formula & system & theory & remark & O 1s binding energy shift without final-state effects, relative to the O average in the defect-free film [eV] & O 1s BE shift (initial state only, same atom, defective minus pristine) [eV] \\
\hline
glassy InGaZnO4 & O atom (bonded to 1 In, 1 Ga and 2 Zn; 2.64 Å from the defect) at an O vacancy (charge +2; the missing O was bonded to 1 In and 2 Ga; nearest metals In at 2.1 Å, Ga at 2.6 Å, Ga at 2.7 Å, Ga at 2.8 Å and Zn at 3.0 Å) & r2SCAN meta-GGA & not checked against measurements; a learned potential made the glass; includes a lasting rearrangement of the glass; without the cell's charged background, about 0.2 eV higher per unit of positive charge; with the core hole its sign may differ & 0.78 & 0.24 \\